At the DD-PBE0 on HSE06 geometries level, the germanium-nitrogen pair (Ge_Si–N_Si) in c-silicon (charge 0, spin 1/2, about C3v symmetry, nucleus: Si with 4 Si at 2.34 to 2.36 Å, 3.84 Å from the atom with the most spin, mean of 6 alike) (remark: sensitive to the k-mesh) shows a spin-up minus spin-down electron count in the atom's Voronoi cell of 0.003 electrons.